DFT results

PET-OMAD-S (machine-learned potential) run on SrMg2Sn2 [Cmme, orthorhombic], Ge_Sn defect (4-fold site), 1 of 12 replaced finished: substitutional energy = 0.18 eV